Simulation summary

Formula & Symmetry & Case & measured & Method & Remark & Result \\
\hline
K2PdSe2 & C2/m & - & - & hybrid DFT (HSE06) & - & calculated band gap 1.78 eV \\
W5Si3 & P4/nmm & - & W5Si3 (I4/mcm): formation enthalpy -170 kJ/mol, or -0.22 eV/atom & DFT (LDA) & - & energy of formation -0.25 eV per atom \\
ZnSc3InGa4TiO15 & P21 & - & - & a fit to the RPA's screening (on r2SCAN's bands) & - & inverse range of the screening 1.42 Å⁻¹ \\
KHfO3 & Pm-3m & - & - & DFT (r2SCAN) & - & energy of formation -2.69 eV per atom \\
ScAgSi & F-43m & neutral Ag vacancy (V_Ag), Ag-rich & - & r2SCAN+rVV10 & - & defect formation energy 1.58 eV \\
BeGeO3 & P63cm & - & - & DFT (r2SCAN) & - & hole self-trapping energy 1.02 eV; depth of the self-trapped hole's level 3.29 eV \\
RuAuAl2 & P4/mmm & - & - & DFT (r2SCAN) & - & shear modulus 83 GPa; Young's modulus 217 GPa \\
Sc4Ta2N7 & I4/mmm & (110) surface & - & r2SCAN+rVV10 & - & surface energy 1.49 J/m² \\
LaSnTaO6 & Pna21 & - & - & DFT (r2SCAN) & - & density 7.44 g/cm³; cohesive energy 6.54 eV/atom \\
Zn2GaVN4 & Pbca & - & - & hybrid DFT (HSE06) & - & calculated band gap 3.02 eV \\
Y6In2O & Fm-3m & - & - & DFT (r2SCAN) & - & elongation of the equilibrium shape 1; flatness of the equilibrium shape 1; share of the equilibrium shape on its main form of face 71 %; mean surface energy of the equilibrium shape 0.93 J/m²; formation energy of a 5 nm particle -0.799 eV per atom; sphericity of the equilibrium shape 0.92 \\
WMoB8 & P-6m2 & - & - & DFT (r2SCAN) & - & net moment 0.00 μB per atom \\
AgTaMoS4 & Pmma & - & - & r2SCAN+rVV10 & - & density 6.18 g/cm³; energy above competing phases 20 meV/atom; cohesive energy 5.19 eV/atom \\
NiPd3Te4Se4 & P3m1 & - & - & r2SCAN+rVV10 & - & density 7.76 g/cm³; energy above competing phases 21 meV/atom; cohesive energy 3.58 eV/atom; states at Fermi level 0.44 per eV per atom \\
NiPd3Si4 & C2/m & (31-1) surface, no spin & - & DFT (r2SCAN) & - & surface energy 1.19 J/m² \\
ThAsS & P4/nmm & - & - & DFT (r2SCAN) & - & net moment 0.00 μB per atom \\
Ba2La5As3S4 & I4/mmm & - & - & DFT (r2SCAN) & - & density 5.35 g/cm³; energy above competing phases 38 meV/atom; cohesive energy 5.31 eV/atom; states at Fermi level 0.29 per eV per atom \\
VP2O7 & C2/c & - & - & DFT (r2SCAN) & - & shear modulus 39 GPa; Young's modulus 84 GPa \\
La2SnSb2Se3 & P4/nmm & - & - & DFT (PBEsol) & - & density 6.75 g/cm³; energy above competing phases 28 meV/atom; states at Fermi level 0.16 per eV per atom \\
Sc6WO12 & R-3 & - & - & an optimally tuned hybrid (PBE-based) & - & tuned share of exact exchange at short range 26.5 %; spread of the Wannier function that it's tuned on 1.10 Å² \\
Ba28In24OSe19(001) & Cm & - & - & RPBE & relaxed again to a volume 8% larger than its try's & adsorption energy of H by RPBE 0.07 eV \\
PdScO2(01-12) & R-3m & - & - & DFT (r2SCAN) & - & work function 4.55 eV \\
Co3Ru & P63/mmc & - & - & DFT (r2SCAN) & - & density 9.92 g/cm³; cohesive energy 4.95 eV/atom; states at Fermi level 1.076 per eV per atom \\
AlTaO4(01-12) & P3121 & - & - & DFT (r2SCAN) & - & surface energy 0.93 J/m² \\
CaHf12PbGe4C6 & P-6 & - & - & DFT (r2SCAN) & - & energy of formation -0.76 eV per atom \\
SrLaRu2O6 & Pmn21 & - & - & DFT (r2SCAN) & - & net moment 0.30 μB per atom \\
Si4O5(PO4)2 & P1 & - & - & DFT (r2SCAN) & - & energy of formation -2.73 eV per atom \\
AgW19Te6Se32 & R3 & - & - & r2SCAN+rVV10 & - & energy of formation -0.45 eV per atom \\
Li2Al2W3TeO16 & P2 & - & - & DFT (r2SCAN) & - & net moment 0.00 μB per atom \\
YBi2O6(101) & I4/mmm & - & - & r2SCAN+rVV10 & - & surface energy 0.81 J/m² \\
Ti4Mo6CuC8As3 & Aem2 & - & - & DFT (r2SCAN) & - & net moment 0.00 μB per atom \\
VO2F & P212121 & - & - & r2SCAN+rVV10 & - & net moment 0.00 μB per atom \\